At the transition-state theory on ωB97M(2)//PBE0-D3(BJ) level, the gas-phase reaction RuCpEt(CO)2 + NH3 → RuCp(NH2)(CO)2 + C2H6 (remark: not checked against measurements; the barrier from the reactants' complex may be much higher) shows a log10 of the rate per molecule in s⁻¹ under 100 Pa of the co-reactant (200 °C) of -25.7, a log10 of the rate per molecule in s⁻¹ under 100 Pa of the co-reactant (300 °C) of -20.7 and a log10 of the rate per molecule in s⁻¹ under 100 Pa of the co-reactant (400 °C) of -17.2.
According to r2SCAN+rVV10, the reaction N-H* + MoCl5 → N-MoCl4* + HCl at a full inhibitor layer of octylphosphonic acid (bound by OctPO3H2 + NH2* → PC8H18O3* + NH3; 4.3 per nm²), less one molecule per cell, on amorphous Si3N4 with 4.3 NH2 and 4.3 NH per nm² (1.16 nm² cell) (remark: not checked against measurements; a higher saddle may lie on the way; from a constrained structure, not a true saddle; its edge-sharing tetrahedra may be unusually reactive; one patch of a glass that a learned potential made; the reference layer relaxed to a lower form; the slab has a lower form) has a transition-state energy (relative to the separated reactants) of 2.91 eV, an activation barrier (from the adsorbed state) of 3.42 eV and a shift of the transition-state energy by the inhibitor (inhibited less uninhibited surface, each at its best site) of 3.91 eV.
At the rev-vdW-DF2 level, the surface reaction SiH2I2* → SiHI2* + H* on the Si-terminated PtSi(011) surface (axes b < a < c) (remark: the barrier may be too low, as DFT didn't follow the whole path) shows a Si-H distance in the transition state (breaking bond) of 1.76 Å, a magnitude of the transition state's imaginary frequency (rigid slab) of 201 cm-1, a net Bader charge on the adsorbate in the transition state of -0.01 e and a zero-point correction to the forward barrier of -0.11 eV.
At the RPBE//rev-vdW-DF2 level, the reaction AlH2I* → AlHI* + H* on Al-terminated γ-TiAl(110) shows an energy of the transition state relative to the gas-phase reactant of -1.52 eV.
At the r2SCAN+rVV10 level, a single Al atom on unsupported pristine trigonal-prismatic (1H) monolayer WSe2 at 6% equibiaxial tensile strain (at the transition state for crossing the sheet) shows a distance from the sheet's mid-plane of 2.58 Å, a Bader charge of Al of 1.45 e, a Hirshfeld moment of Al of 0.44 μB, a net spin moment of 1 μB, a shortest Al-Se distance of 2.41 Å and a shortest Al-W distance of 2.78 Å.
According to HSE06 on r2SCAN+rVV10 geometries, Y-doped layered hexagonal Al0.75Sc0.25N (8.33% of cation sites, layers held flat) (epitaxially strained to the (0001) plane of the wurtzite phase at -1% biaxial strain, single Al32Sc12Y4N48 SQS) (remark: not checked against measurements) has a highest filled level relative to the wurtzite film's (aligned at the anions) of 1.30 eV and a lowest empty level relative to the wurtzite film's (aligned at the anions) of -0.69 eV.
At the DFT-PBEsol level, Ti lattice sites left vacant at random in titanium disilicide in Cmcm (concentration 18% on the titanium sublattice, 6.1 per 100 sites overall) shows a root-mean-square displacement of the atoms from their lattice sites of 0.12 Å and a largest principal strain against the perfect crystal at equal volume (in any cell, uncertain by up to 2 points) of 0.9 %.
At the optB88-vdW//rev-vdW-DF2 level, BH2F(ads) → BHF(ads) + H(ads) on the Mo(321) surface (remark: the same calculation in rev-vdW-DF2 missed its lab check) shows an activation barrier from the adsorbed reactant of 0.15 eV and an energy of the transition state relative to the gas-phase reactant of -1.72 eV.
According to DFT-r2SCAN, a Si dangling bond (backed by two Si and one Ge, a centre of the Pb family) near the interface of SiO2/Si0.75Ge0.25(001) strained to Si (0.9 Å into the Si0.75Ge0.25 from interface 1, total charge 0, reaction: Si-H + HCl → Si-Cl + H2) (remark: one path at one site in one model; not checked against measurements) has an energy of the initial state relative to the neutral passivated site alone and HCl in the gas of 0.52 eV, an energy of the transition state relative to the neutral passivated site alone and HCl in the gas of 1.38 eV, an energy of the final state relative to the neutral passivated site alone and HCl in the gas of -0.33 eV and a reaction energy from separated reactants to separated products of -0.60 eV.
According to r2SCAN on r2SCAN+rVV10 geometries, an unsupported 4-cation-layer (111) slab cleaved from ferroelectric o-ZrO2 (Pca21) (polar c axis, bare surfaces) (remark: not checked against measurements; includes the effect of the field from its faces' net charge) has an excess energy per surface area (mean of both faces, relative to the crystal) of 1.319 J/m² and an energy relative to the bulk monoclinic (P21/c) phase of 520.9 meV per cation.
At the DFT-r2SCAN level, nickel at a substitutional site in gold in Fm-3m (remark: the same calculation in PBEsol missed its lab check) shows a relaxation volume of -6.4 Å³, a slope of the formation energy with tensile biaxial strain in the (111) plane of 33 meV/% and a slope of the formation energy with tensile strain under uniaxial stress along [100] of 4 meV/%.
At the PW6B95-D3(BJ)//ωB97X-D3(BJ) level, the reactant complex of the gas-phase reaction Ru(cyclo[CHCHCHCHN])(EtCp) + Si(OH)(NH2)3 → Ru(cyclo[CHCHCHCHN])(OSi(NH2)3) + EtCpH (singlet; second reactant: a molecular model of a silanol on nitride; surface modeled: silicon nitride; EtCpH: 1-ethylcyclopentadiene) (remark: not checked against measurements) shows an enthalpy at 298 K relative to the separated reactants of -35.7 kJ/mol.